{"compound": "YAuZn", "space_group": "P-62m, hexagonal", "method": "r2SCAN meta-GGA", "Bader volume averaged over Y sites [Å^3]": 15.5, "Bader volume averaged over Au sites [Å^3]": 28.3, "Bader volume averaged over Zn sites [Å^3]": 17.9}